Calculated properties

When V_C–V_C in 4H-silicon carbide (on the quasi-cubic site of C and the quasi-cubic site of C, net spin 1 μB at charge +1 and 0 μB at charge 0) is calculated with DD-r2SCAN, the mass-weighted displacement ΔQ between the charge states (+1/0) is 1.30 amu^½ Å and the largest displacement of an atom between the charge states (+1/0) is 0.19 Å.
When Fe_Si in α-quartz silica (No. 154) (net spin 4 μB at charge 0 and 5 μB at charge -1, in a metastable form at charge -1) is calculated with HISS, the mass-weighted displacement ΔQ between the charge states (0/-1) is 2.99 amu^½ Å and the largest displacement of an atom between the charge states (0/-1) is 0.30 Å.
We ran DD-r2SCAN on Ag_Hf in monoclinic hafnium oxide (No. 14) (net spin 1 μB at charge 0 and 0 μB at charge -1) (remark: one charge is never the lowest (negative U)) and found that its mass-weighted displacement ΔQ between the charge states (0/-1) is 3.52 amu^½ Å and its largest displacement of an atom between the charge states (0/-1) is 0.18 Å.
When an O vacancy near the interface of amorphous HfO₂ on monolayer WSe₂ (2.0 Å into the amorphous HfO2 from interface 2, at a site bonded to 3 Hf) is calculated with HSE06+D3(BJ) (remark: one site in one model; the defect moves or rebonds away from this site; a lower structure may be missing; this method missed its lab check; includes rebonding), the mass-weighted displacement ΔQ between the charge states (+2/0) is 7.7 amu^½ Å.
When W_Si in silicon (Si) (net spin 2 μB at charge 0 and 1 μB at charge -1) is calculated with HISS, the mass-weighted displacement ΔQ between the charge states (0/-1) is 0.60 amu^½ Å and the largest displacement of an atom between the charge states (0/-1) is 0.04 Å.
When Ni_Al in aluminum nitride (AlN) (net spin 2 μB at charge +1 and 3 μB at charge 0) is calculated with DD-r2SCAN, the mass-weighted displacement ΔQ between the charge states (+1/0) is 1.02 amu^½ Å and the largest displacement of an atom between the charge states (+1/0) is 0.09 Å.
We ran HISS on Sb_N in gallium nitride (GaN) (net spin 1 μB at charge +3 and 2 μB at charge +2) (remark: the spin is unsure) and found that its mass-weighted displacement ΔQ between the charge states (+3/+2) is 7.16 amu^½ Å and its largest displacement of an atom between the charge states (+3/+2) is 0.65 Å.
We ran HSE on Te_O in baddeleyite (zirconia) (on the O site with 3 Zr neighbours at a mean 2.09 Å, net spin 0 μB at charge +8 and 1 μB at charge +7) (remark: it has rearranged away from the named sites; one charge is never the lowest (negative U); an unsure charge correction) and found that its mass-weighted displacement ΔQ between the charge states (+8/+7) is 6.93 amu^½ Å and its largest displacement of an atom between the charge states (+8/+7) is 0.84 Å.
When O_N in beta-silicon nitride (No. 176) (on the N site with 3 Si neighbours at a mean 1.74 Å, net spin 1 μB at charge -2 and 0 μB at charge -3, in a metastable form at charge -3) is calculated with DD-r2SCAN (remark: it has rearranged away from the named sites; one charge is never the lowest (negative U)), the mass-weighted displacement ΔQ between the charge states (-2/-3) is 1.79 amu^½ Å and the largest displacement of an atom between the charge states (-2/-3) is 0.18 Å.
When Fᵢ in IGZO (InGaZnO₄) (No. 10) (with its cations ordered, net spin 2 μB at charge +1 and 1 μB at charge 0, in a metastable form at charge 0) is calculated with r²SCAN (remark: the same atoms are lower as another defect; one charge would lose its carrier to a band), the mass-weighted displacement ΔQ between the charge states (+1/0) is 4.12 amu^½ Å and the largest displacement of an atom between the charge states (+1/0) is 0.42 Å.
We ran HSE on H interstitial near the m-HfO₂(001)/a-SiO₂ interface (6.3 Å into the amorphous SiO2 from interface 1, bonded to 1 O at charge +1, bonded to 1 Si at charge -1) (remark: one site in one model; its depth differs with its charge; this method missed its lab check; includes rebonding) and found that its mass-weighted displacement ΔQ between the charge states (+1/-1) is 9.6 amu^½ Å.
We ran HSE on an O vacancy near the interface of amorphous Al2O3 on amorphous InGa3Zn2O8 (1.2 Å into the amorphous Al2O3 from interface 1, at a site bonded to 2 Al + 1 Ga) (remark: one site in one model; one charge is only metastable; a nearby site is lower; a lower state of another sort isn't counted; includes a wider rearrangement of the stack; not converged with the cell's size; a lower structure may be missing; this method missed its lab check; includes rebonding) and found that its mass-weighted displacement ΔQ between the charge states (+2/0) is 20.2 amu^½ Å.
When Nᵢ in monoclinic gallium oxide (net spin 1 μB at charge 0 and 0 μB at charge -1, in a metastable form at charge -1) is calculated with DD-r2SCAN, the mass-weighted displacement ΔQ between the charge states (0/-1) is 3.23 amu^½ Å and the largest displacement of an atom between the charge states (0/-1) is 0.41 Å.
When Nb_Ge in germanium (Ge) (net spin 1 μB at charge 0 and 2 μB at charge -1) is calculated with r²SCAN (remark: one charge would lose its carrier to a band), the mass-weighted displacement ΔQ between the charge states (0/-1) is 0.98 amu^½ Å and the largest displacement of an atom between the charge states (0/-1) is 0.02 Å.
When W_Hf in ordered Hf₀.₅Zr₀.₅O₂ (No. 7) (net spin 1 μB at charge +1 and 2 μB at charge 0) is calculated with DD-r2SCAN, the mass-weighted displacement ΔQ between the charge states (+1/0) is 1.58 amu^½ Å and the largest displacement of an atom between the charge states (+1/0) is 0.11 Å.
When S_O in bixbyite indium oxide (No. 206) (net spin 1 μB at charge +1 and 0 μB at charge 0) is calculated with HSE (remark: one charge is never the lowest (negative U)), the mass-weighted displacement ΔQ between the charge states (+1/0) is 3.39 amu^½ Å and the largest displacement of an atom between the charge states (+1/0) is 0.33 Å.